We ran HSE on Ta₂ZrN₃ (tantalum zirconium nitride) (P6₃/mmc) and found that its calculated band gap E_g is 0.00 eV.
We ran GGA-PBEsol on ordered Mg₀.₇₅Zn₀.₂₅O (P4/mmm) (under uniaxial strain of -1.5% in the [100] direction) and found that its calculated band gap E_g is 2.58 eV.